Simulation summary

Li3 S1 Sb1 Se3 [Cm]; vdW-DF3-opt2 (remark: doubtful); electron band mass 0.66 mₑ
Ca4TeSeF4 [Cmmm]; DFT (PBEsol) (remark: doubtful: it relaxed to a cell whose proportions differ from the given one's by over 8%); electron band mass 1.39 mₑ
Br4 Li1 Na1 Rb2 [P4mm]; DFT (PBEsol); electron band mass 0.38 mₑ
Na1 Po1 Te1 Y1 [R-3m]; r2SCAN meta-GGA; electron band mass 0.45 mₑ
As3 Ga5 In1 P3 [P3m1]; r2SCAN meta-GGA; electron band mass 0.15 mₑ
Au1 Bi1 Cs1 Na1 [Ama2]; DFT (PBEsol) (remark: doubtful); electron band mass 0.21 mₑ
Cd1 Hg3 S1 Te4 Zn1 [Cm]; HISS+SOC; electron band mass 0.06 mₑ
Bi1 Cl1 I2 Mg3 [Pm]; HSE06 hybrid DFT; electron band mass 0.23 mₑ
Ag2 Ge1 Mg1 Se2 Te2 [C2]; TASK; electron band mass 0.19 mₑ
Bi2 Ca2 Cs1 Rb1 [P4mm]; HSE06 hybrid DFT; electron band mass 0.17 mₑ
Ge4 Se2 Sn1 Te3 [Cm]; r2SCAN meta-GGA; electron band mass 0.25 mₑ
Hg3 Mg3 S4 Se2 [P3m1]; HSE06 hybrid DFT; electron band mass 0.13 mₑ